Calculated properties

formula  symmetry  system  theory  remark  result
orthorhombic CaZrO3  Pnma  Au substituting for Zr, 1 in 8  DFT (PBEsol)  doubtful  total spin moment per cell 0.111 μB; maximum atom-resolved spin moment 0.044 μB
TlPb5Sn2S4Se4  P1, No. 1  close pair  hybrid DFT (HSE06)  doubtful: it includes the strain energy of another functional's geometry  energy of the pair relative to the two isolated defects -0.353 eV
Zr5AgSn3  P6_3/mcm, No. 193  substitutional gold on the silver site, 1 in 4  hybrid DFT (HSE06)  -  density of states within about 0.4 eV of the Fermi energy 0.579 states/eV per atom
Cu2ZnSnSe2Te2  Fmm2, No. 42  -  MACE-MPA-0 (machine-learned potential)  -  volume 27 Å³ per atom